First-principles data

Crystal & Case & Functional & Remark & Ga 2p XPS binding energy shift vs. the mean over Ga atoms in the defect-free film [eV] \\
\hline
amorphous In-Ga oxide (In:Ga = 1:1) & Ga atom (with a share of the trapped electrons; neighbours O at 1.88, 1.93, 2.01 and 2.31 Å; nearest metal Ga at 2.45 Å; 2.81 Å from the defect) at an O vacancy holding one H (charge -1; as H on metal; the missing O was bonded to 2 In and 2 Ga; nearest metals Ga at 2.3 Å, In at 2.3 Å, Ga at 2.5 Å, In at 2.7 Å and Ga at 2.8 Å) & HSE06 ΔSCF on r2SCAN geometries & not checked against measurements; a learned potential made the glass; it may ionize in a larger cell; metals trap two of the electrons, and in HSE06 such forms are almost never as stable as charge +1; without the cell's charged background, about 0.2 eV higher per unit of positive charge & -1.33 \\
non-crystalline In–Ga–Zn oxide with [In]:[Ga]:[Zn] = 3:2:1 & Ga atom (neighbours O at 1.83, 1.85, 1.87 and 1.90 Å; nearest metal In at 3.11 Å; 2.25 Å from the defect) at interstitial H (charge +1; as a hydroxyl; nearest metals Ga at 2.2 Å, Ga at 2.4 Å, Zn at 2.5 Å, In at 3.0 Å and In at 3.0 Å) & HSE06 ΔSCF on r2SCAN geometries & not checked against measurements; a learned potential made the glass; without the cell's charged background, about 0.2 eV higher per unit of positive charge & 0.68 \\
amorphous oxide of In and Ga in the atomic ratio 1:5 & Ga atom (with a share of the trapped electrons; neighbours O at 1.89, 1.91 and 1.92 Å; nearest metal Ga at 2.44 Å; 4.76 Å from the defect) at interstitial H (charge -1; as a hydroxyl; nearest metals Ga at 2.2 Å, In at 2.6 Å, Ga at 2.8 Å, Ga at 2.8 Å and Ga at 3.1 Å) & r2SCAN ΔSCF & not checked against measurements; a learned potential made the glass; metals trap two of the electrons, and in HSE06 such forms are almost never as stable as charge +1; includes a lasting rearrangement of the glass; without the cell's charged background, about 0.2 eV higher per unit of positive charge & -0.80 \\